First-principles data

At the DFT-PBEsol level, K4Li3AgSe4 (space group I-42m) shows a calculated energy gap of 1.83 eV.